Ti₂Ni₃ intermetallic in #12; r2SCAN; a-axis length 8.182 Å; cell parameter along the b axis 3.579 Å; unit-cell edge length c 5.843 Å; density 7.207 g cm⁻³; average nearest-neighbor distance 2.467 Å; average nearest-neighbor distance around Ti (CN = 12) 2.629 Å
BaGe₃Te₂Se₂ in #6; PET-OMat-S (machine-learned potential); mean atomic volume 30.1 Å³/atom
BaPbIn4O8 in P2/m; BEEF-vdW (remark: doubtful: it includes the strain energy of another functional's geometry); ΔE_f -1.62 eV atom⁻¹
LaLuO₃ (lanthanum lutetium oxide) in #187; PBE0; mean atomic volume 20.0 Å³/atom
Nb2Rh2In in I4/mmm; HSE06 (remark: doubtful: it relaxed to a cell whose proportions differ from the given one's by over 8%); average DOS within approximately ±0.4 eV of the Fermi level 0.473 states/eV per atom
Ru₂Pt₅AgAl₇ intermetallic in #8, neutral Pt vacancy (site 5 of 5), 45-atom cell, μ_i = μ_i(pure element); HSE06 (remark: doubtful: it includes the strain energy of another functional's geometry); energy of formation 2.37 eV
Ga8AsSb7 in Amm2, neutral As interstitial, 32-atom cell, from the pure elements; LDA (remark: doubtful: it includes the strain energy of another functional's geometry); energy of formation 2.09 eV
MgCoAs (magnesium cobalt arsenide) in #62; LDA; average DOS within approximately ±0.4 eV of the Fermi level 0.620 states/eV per atom
La3SeO3 in R-3, neutral O vacancy, 28-atom cell; PBEsol; calculated maximum gap around the Fermi energy 1.946 eV; calculated HOMO-LUMO gap 0.025 eV
tetragonal Heusler Rh₂CoSb, (100) surface, 7.9 Å thick film; rVV10; magnetic moment per atom 0.51 μB/atom
Y8S7 in I4/mmm, neutral Y vacancy (site 3 of 3), 30-atom cell; HSE06; calculated HOMO-LUMO gap 0.000 eV
In₄Al₇GeP₁₂ in #1, dopants far apart; MACE-MPA-0+D3(BJ) (machine-learned potential); E(pair) − E(isolated defects) 0.137 eV
Sn5Se7 in C2/m; mBEEF (remark: doubtful: it includes the strain energy of another functional's geometry); ΔE_f -0.30 eV atom⁻¹
PtNiGa in C2/m; PBEsol; Debye temperature from elastic constants 319.5 K
BaTiO3 in Amm2, Y substituting for Ba, 1 in 8; rev-vdW-DF2; energy of substitution -0.20 eV
Sr₂TiTaO₆ (strontium titanium tantalum oxide) in #225, neutral Ti antisite on the Ta site, 40-atom cell, μ_i = μ_i(pure element); optB86b-vdW (remark: doubtful: it includes the strain energy of another functional's geometry); energy of formation -1.38 eV
SrAlGaS₄ (strontium aluminum gallium sulfide) in #23; LDA; transverse acoustic velocity v_T in polycrystalline form 2.867 km s⁻¹; Debye temperature from elastic constants 337.9 K; SrAl₂S₄–SrGa₂S₄ mixing energy (I422 endmembers as reference) -0.033 meV/atom
V8Sn in I4/mmm; PET-OMat-S (machine-learned potential) (remark: without LO-TO splitting); ω_max(Γ) 317 cm-1
CsRbAgSb (cesium rubidium silver antimonide) in #11; r2SCAN; a-axis length 6.709 Å; cell parameter along the b axis 6.649 Å; unit-cell edge length c 7.520 Å
Ga2AlB2P5 in Cm, Cd substituting for Ga (site 2 of 2), 1 in 10; r2SCAN+SOC; calculated maximum gap around the Fermi energy 0.867 eV; calculated HOMO-LUMO gap 0.000 eV
CsPbBiCl₆ (cesium lead bismuth chloride) in #149, neutral Cs interstitial, 27-atom cell, μ_i = μ_i(pure element); PBEsol (remark: doubtful); energy of formation -0.87 eV
KO₂Cl in #63, Cl-site Te, 1/8 substitution; HSE06; a-axis length 6.255 Å; cell parameter along the b axis 6.550 Å; unit-cell edge length c 7.475 Å; ⟨d⟩ from the doped site to its 2 NNs 1.851 Å; per-atom volume change ΔV/V_0 1.785 %
RhPd₃ intermetallic in #139; r2SCAN; a-axis length 3.877 Å; unit-cell edge length c 7.856 Å
Cs3La3Te5S in Cm; HSE06; ΔE_f -1.76 eV atom⁻¹
YAgAl in P-62m; WC (remark: doubtful: it includes the strain energy of another functional's geometry); ΔE_f -0.46 eV atom⁻¹
Ge2Sb2SeTe4 in Cm, Cd substituting for Sb (next to 2 Se and 4 Te), 1 in 8; PBEsol; energy of substitution -0.22 eV
HfS2Br2 in C2/m, sheet, 1 layer; SCAN+rVV10; conduction band minimum below the vacuum level 4.27 eV
ordered Pt₃Ge₁.₅Si₀.₅ in #38, (010) surface, 7.0 Å thick film; PBEsol; surface energy per unit area 1.33 J/m2
VSn₂PtS₇Te in #8; PBEsol+DMFT; highest long-lived on-site d-electron moment in the paramagnetic (PM) phase 1.814 μB; maximum short-time (τ = 0) d-shell moment 2.303 μB; mass enhancement m*/m 3.078
WPd₂Au₂ intermetallic in #8; PBEsol; reflectance R at λ = 589 nm 60.21 %; refractive index n (λ = 589 nm) 5.001; extinction coefficient k at 589 nm 3.776; refractive index n (λ = 193 nm) 1.350; extinction coefficient k at 193 nm 1.855
Nb₃Mo₃Pt₂ intermetallic in #155; SevenNet-0 (machine-learned potential); ΔE_f -0.38 eV atom⁻¹
WSnS₄ (tungsten tin sulfide) in #59, sheet, number of layers: 1; r2SCAN+rVV10; average DOS within approximately ±0.2 eV of the Fermi level 0.267 states/eV per atom